Computed values

The band of the Si-O stretch of O bonded to In and Si (one mode per cell) at the reacting site after the step O-SiMe3* + InMe3 → O-InMe2* + SiMe4 (earlier: SiMe3(NMe2) binds at O-H and loses NMe2 as HNMe2) on α-cristobalite SiO<sub>2</sub>(101) surface with 4.9 single silanol groups per nm² (1.6 nm² cell) was studied in GGA-PBEsol (remark: another conformer than in r2SCAN+rVV10; the product may have lower forms), where its average bond length for the stretching mode equals 1.609 angstrom.
Within GGA-PBEsol, the band of the symmetric N-H stretch of hydrogen-bonded NH2 bonded to Si (mixed with the N-H stretch of weakly hydrogen-bonded NH bonded to two Si; one mode per cell) at the reacting site after the step N-H* + N-Hf(NH2)3* → (N)2Hf(NH2)2* + NH3 (earlier: HfCl4 binds at N-H and loses Cl as HCl, then NH3 replaces the grafted group's Cl with NH2, releasing HCl (three times)) on β-phase Si<sub>3</sub>N<sub>4</sub> (0001) surface with areal densities of 6.0 NH<sub>2</sub>/nm² and 6.0 NH/nm² (1.5 nm² cell) (remark: the product may have lower forms) is found to have an average bond length for the stretching mode of 1.032 angstrom.